r2SCAN meta-GGA run on Ga2Zn3Ba [C2/m] finished: mean Bader basin volume (Ba) = 26.2 Å³, mean Bader basin volume (Zn) = 17.3 Å³, mean Bader basin volume (Ga) = 22.0 Å³
r2SCAN meta-GGA run on Ni2Ge [Pnma] finished: mean Bader basin volume (Ni) = 11.0 Å³, mean Bader basin volume (Ge) = 12.7 Å³
r2SCAN+rVV10 run on Na8As2Se [C2/m] finished: mean Bader basin volume (Na) = 11.2 Å³, mean Bader basin volume (As) = 60.3 Å³, mean Bader basin volume (Se) = 55.3 Å³
r2SCAN meta-GGA run on MoW2V5 [I4/mmm] finished: mean Bader basin volume (V) = 11.2 Å³, mean Bader basin volume (W) = 19.1 Å³, mean Bader basin volume (Mo) = 18.9 Å³
r2SCAN meta-GGA run on Cu2Pd8Ti [C2/m] finished: mean Bader basin volume (Ti) = 9.3 Å³, mean Bader basin volume (Pd) = 15.7 Å³, mean Bader basin volume (Cu) = 11.5 Å³
r2SCAN meta-GGA run on PbTlBa2 [P21/m] finished: mean Bader basin volume (Ba) = 33.9 Å³, mean Bader basin volume (Tl) = 47.5 Å³, mean Bader basin volume (Pb) = 52.0 Å³
r2SCAN meta-GGA run on Zn3Cu2Ca4 [C2/m] finished: mean Bader basin volume (Ca) = 17.8 Å³, mean Bader basin volume (Cu) = 24.9 Å³, mean Bader basin volume (Zn) = 29.8 Å³
r2SCAN meta-GGA run on RhBaRbH6 [F-43m] finished: mean Bader basin volume (Rb) = 25.4 Å³, mean Bader basin volume (Ba) = 28.5 Å³, mean Bader basin volume (Rh) = 17.3 Å³, mean Bader basin volume (H) = 10.6 Å³
r2SCAN meta-GGA run on tetragonal calcium titanate finished: mean Bader basin volume (Ca) = 11.6 Å³, mean Bader basin volume (Ti) = 6.6 Å³, mean Bader basin volume (O) = 12.6 Å³
r2SCAN meta-GGA run on NpMg2Na3Se6 [C2/m] finished: mean Bader basin volume (Na) = 9.5 Å³, mean Bader basin volume (Mg) = 6.2 Å³, mean Bader basin volume (Np) = 19.2 Å³, mean Bader basin volume (Se) = 37.4 Å³
r2SCAN meta-GGA run on MgFe6Al6 [Immm] finished: mean Bader basin volume (Mg) = 5.9 Å³, mean Bader basin volume (Fe) = 18.0 Å³, mean Bader basin volume (Al) = 11.0 Å³
r2SCAN+U run on Sc2FeBiO6 [R3] finished: mean Bader basin volume (Bi) = 17.4 Å³, mean Bader basin volume (Fe) = 8.3 Å³, mean Bader basin volume (Sc) = 8.4 Å³, mean Bader basin volume (O) = 13.4 Å³
r2SCAN meta-GGA run on PrCo4B [P6/mmm] finished: mean Bader basin volume (Pr) = 17.8 Å³, mean Bader basin volume (Co) = 12.8 Å³, mean Bader basin volume (B) = 8.5 Å³
r2SCAN+U run on PtNiF6 [P-31c] finished: mean Bader basin volume (Ni) = 8.7 Å³, mean Bader basin volume (Pt) = 12.0 Å³, mean Bader basin volume (F) = 12.2 Å³
r2SCAN meta-GGA run on Sr2PtZn [P21/m] finished: mean Bader basin volume (Sr) = 22.4 Å³, mean Bader basin volume (Pt) = 40.0 Å³, mean Bader basin volume (Zn) = 29.7 Å³
r2SCAN meta-GGA run on Ce2SnO2 [I4/mmm] finished: mean Bader basin volume (Ce) = 19.7 Å³, mean Bader basin volume (Sn) = 42.6 Å³, mean Bader basin volume (O) = 12.7 Å³
r2SCAN meta-GGA run on GaAuSc2 [Fm-3m] finished: mean Bader basin volume (Sc) = 11.5 Å³, mean Bader basin volume (Au) = 29.2 Å³, mean Bader basin volume (Ga) = 24.6 Å³
r2SCAN meta-GGA run on Mn3Fe [Pmmm] finished: mean Bader basin volume (Mn) = 13.1 Å³, mean Bader basin volume (Fe) = 13.6 Å³
r2SCAN meta-GGA run on Co2EuAs2 [I4/mmm] finished: mean Bader basin volume (Eu) = 18.6 Å³, mean Bader basin volume (Co) = 12.7 Å³, mean Bader basin volume (As) = 20.1 Å³
r2SCAN meta-GGA run on ZnCu2GeSe2S2 [Pmn21] finished: mean Bader basin volume (Cu) = 14.4 Å³, mean Bader basin volume (Zn) = 13.8 Å³, mean Bader basin volume (Ge) = 14.7 Å³, mean Bader basin volume (Se) = 27.7 Å³, mean Bader basin volume (S) = 24.0 Å³
r2SCAN meta-GGA run on IrNi3La2P4 [P-4m2] finished: mean Bader basin volume (La) = 19.0 Å³, mean Bader basin volume (Ni) = 11.9 Å³, mean Bader basin volume (Ir) = 19.1 Å³, mean Bader basin volume (P) = 16.4 Å³
r2SCAN meta-GGA run on In3Pu [Pm-3m] finished: mean Bader basin volume (Pu) = 23.3 Å³, mean Bader basin volume (In) = 25.7 Å³
r2SCAN+rVV10 run on CsMnScSe3 [Cmcm] finished: mean Bader basin volume (Cs) = 36.7 Å³, mean Bader basin volume (Mn) = 13.7 Å³, mean Bader basin volume (Sc) = 11.0 Å³, mean Bader basin volume (Se) = 35.5 Å³
r2SCAN meta-GGA run on Ga2AuMg2 [C2/m] finished: mean Bader basin volume (Mg) = 6.9 Å³, mean Bader basin volume (Au) = 31.5 Å³, mean Bader basin volume (Ga) = 24.8 Å³